* monoclinic LaAg3Al (No. 8): DFT-PBEsol average distance from the Al site to its 5 nearest neighbors 2.701 angstrom